compound & symmetry & system & measured & theory & remark & result \\
\hline
Mo$_4$Ti & C2/m & +3% equibiaxial strain in (010) & - & DFT (r2SCAN) & - & lattice constant a 13.27 Å; b-axis length 4.302 Å; lattice constant c 2.859 Å; crystal density 8.868 g/cm³; nearest-neighbor distance averaged over all atoms 2.673 Å; minimum distance from Ti to its nearest neighbors 2.723 Å \\
Co2Ag3Ni3 & Amm2 & - & - & MACE-MPA-0 (machine-learned potential) & - & lowest optical phonon frequency at Γ (imaginary shown as negative) 57.94 1/cm \\
ordered Hf$_{2.5}$Zr$_{0.5}$CP & Amm2 & +1.5% equibiaxial strain in (100) & - & r²SCAN-L & - & DOS within ~0.2 eV of E$_F$ 0.375 states/eV per atom \\
NbSe$_3$ & P2$_1$/m & - & - & rev-vdW-DF2 & - & cell volume per atom 21.4 Å^3/atom \\
Ni$_5$Zn & Cmmm & - & - & DFT (LDA) & doubtful: it includes the strain energy of another functional's geometry & ΔE$_f$ -0.08 eV/atom \\
Al$_8$CoCuNi$_4$ & P2/m & - & - & MACE-MPA-0 (machine-learned potential) & - & G$_{VRH}$ 78.68 GPa; isotropic Young's modulus in the Voigt–Reuss–Hill (VRH) scheme 199.0 GPa; isotropic Poisson ratio (VRH) 0.265; longitudinal sound velocity v$_l$ (polycrystalline) 6.939 km s⁻¹; shear sound speed (polycrystalline) 3.926 km s⁻¹; θ$_D$^el 548.4 K \\
ordered MoOI$_{0.5}$Cl$_{3.5}$ & P1 & -1.5% equibiaxial strain in (100) & - & rev-vdW-DF2 & - & cell volume per atom 23.5 Å^3/atom \\
Mn$_3$P & I$\bar{4}$ & - & - & DFT (PBEsol) & - & magnetization M 0.21 Bohr magnetons per atom \\
Cl$_6$Mg$_2$Pb & P$\bar{3}$1m & +3% equibiaxial strain in (0001) & - & hybrid DFT (HSE06) & - & average electron effective mass 0.78 mₑ \\
CNb$_2$ & P$\bar{3}$m1 & - & CNb2 (phase not stated): formation enthalpy -45.4 kcal/mol (298 K) & PET-MAD-S 1.6 (machine-learned potential) & - & ΔE$_f$ -0.61 eV/atom \\
Co$_2$GeRe & Fm$\bar{3}$m & - & - & DFT (PBEsol) & - & magnetization M 0.69 Bohr magnetons per atom \\
AgMg$_5$ & I4/mcm & - & - & hybrid DFT (HSE06) & - & ΔE$_f$ -0.01 eV/atom \\
CuMg$_4$Pd$_7$Zr$_4$ & Cm & - & - & DFT (PBEsol) & - & DOS within ~0.4 eV of E$_F$ 0.645 states/eV per atom \\
LuCuBi2 & P4/nmm & - & - & DFT (PBEsol) & - & lowest optical phonon frequency at Γ (imaginary shown as negative) 16.89 1/cm \\
HgPbSSe & P2/m & - & - & DFT (PBEsol) & doubtful: the cell's symmetry or starting geometry may have kept it from a lower structure & crystal density 6.398 g/cm³; nearest-neighbor distance averaged over all atoms 2.523 Å \\
BrErTe & Pmmn & at the lattice parameters of ErSeBr & - & rVV10 & - & nearest-neighbor distance averaged over all atoms 2.841 Å; avg. NN distance at the Te site (4 neighbors) 3.034 Å \\